{"formula": "cubic gallium arsenide", "case": "C_As center, net charge -1 e", "xc": "r2SCAN", "nearest-neighbor C–Ga distance (4 Ga atoms) [angstrom]": 2.05, "C–Ga stretching force constant for the 4 nearest Ga neighbors [eV/Å²]": 7.0}
{"formula": "3C-gallium phosphide", "case": "C_P center, net charge -1 e", "xc": "PBEsol", "nearest-neighbor C–Ga distance (4 Ga atoms) [angstrom]": 2.04, "C–Ga stretching force constant for the 4 nearest Ga neighbors [eV/Å²]": 7.4}